According to DD-r²SCANH, zinc hafnium nitride (ZnHfN2) (space group P3m1, No. 156) has a calculated energy gap of 3.50 eV. At the GGA-PBEsol level, the Ca-In compound CaIn3 (space group Fm-3m, No. 225) shows a calculated energy gap of 0.00 eV. At the HSE06 hybrid DFT level, the Ti-Ir-Co-Al compound TiIrCoAl (space group F-43m, No. 216) (P = 4 GPa) shows a calculated energy gap of 0.00 eV. At the r2SCAN meta-GGA level, barium tin fluoride (BaSnF6) (space group Fm-3m, No. 225) (+1.6% biaxial strain parallel to (001)) shows a calculated energy gap of 6.65 eV. At the HSE06 hybrid DFT level, BaCaBeSb2 (space group Cmc21) (+1.6% biaxial strain in the (100) plane, other dimensions held) shows a calculated energy gap of 0.72 eV. According to HSE06 hybrid DFT, the Ti-Nb-V-Zn compound Ti6Nb2VZn3 (space group Cmmm, No. 65) (+1.2% biaxial strain parallel to (001)) has a calculated energy gap of 0.00 eV. According to HISS, Ga2Te3 (space group I41md) (-1.5% biaxial strain in the (001) plane) has a calculated energy gap of 1.83 eV. Measurements on unstrained Ga2Te3 (defect zincblende, F-43m) find a band gap of 1.35 eV. At the HISS+SOC level, ZrTiNi6 (space group Cmmm) shows a calculated energy gap of 0.00 eV. According to GGA-PBEsol, Ta2WCN2 (space group Pm, No. 6) (with the lattice vectors of Ta2NbCN2) has a calculated energy gap of 0.00 eV. According to HSE06 hybrid DFT, Hf3ZrCN3 (space group I4mm, No. 107) (with the lattice vectors of Hf3TiCN3) has a calculated energy gap of 0.00 eV. According to HISS, ordered Cd0.25Hg0.75S0.25Se0.75 (space group Pm, No. 6) has a calculated energy gap of 0.70 eV. At the HSE06 hybrid DFT level, TiSi2C3 (space group I-4m2) (+1.5% uniaxial strain along [001]) shows a calculated energy gap of 1.64 eV. At the LDA+SOC level, ordered Ga0.75Al0.25As0.5Sb0.5 (space group Pmm2, No. 25) shows a calculated energy gap of 0.00 eV. At the HSE06 hybrid DFT level, GaB2As3 (space group Imm2) shows a calculated energy gap of 1.15 eV. According to HISS, C3Si5 (space group I-42m, No. 121) has a calculated energy gap of 1.27 eV. At the r²SCAN+D3(BJ) level, magnesium thorium bromide (MgThBr6) (space group C2/m, No. 12) shows a calculated energy gap of 4.02 eV.